DFT results

Zr3Ag5 (space group P4/mmm), (110) surface, 9.4 Å film by PBEsol => vacuum work function 4.22 eV
Hf$_{2}$TaSe$_{4}$Te$_{2}$ (space group C2/m, No. 12), sheet, 2-layer by rVV10 => vacuum work function 4.87 eV
KBaVF6 (space group P3m1), neutral Cu interstitial, 27-atom cell by r2SCAN => maximum change in position of a host atom 0.216 Å
ordered SrMg$_{0.5}$Zn$_{0.5}$(110) surface (space group Fm$\bar{3}$m, No. 225), slab thickness = 8.4 Å by HSE06 (remark: doubtful: it includes the strain energy of another functional's geometry) => surface energy σ 0.51 J/m^2
Pd$_{8}$AuSn$_{2}$(001) surface (space group Immm, No. 71), slab thickness = 6.0 Å by PBEsol => near-Fermi-level density of states (DOS, window half-width ≈ 0.2 eV) 0.901 states/eV per atom
Hf3ZrBi2As2 (space group P3m1), Pb substituting for As (next to 6 Hf), 1 in 8 by HSE06 => energy of substitution 2.90 eV
Si3C (space group R3), neutral Si vacancy (site 1 of 5), 48-atom cell by r2SCAN => maximum change in position of a host atom 1.955 Å
LaTiPt$_{2}$Zn (space group I$\bar{4}$m2, No. 119) by r2SCAN => volume 19.8 A^3/atom